Calculated properties

AlAs, cobalt incorporated on the aluminum sublattice (Co$_{\mathrm{Al}}$) by DD-RSH-CAM (remark: this charge state isn't settled) => shortest Co–As separation, defect charge 0 2.47 angstrom, Co displacement from the ideal lattice site, charge state 0 0.00 angstrom, shortest Co–As separation, defect charge -1 2.48 angstrom, Co displacement from the ideal lattice site, charge state -1 0.02 angstrom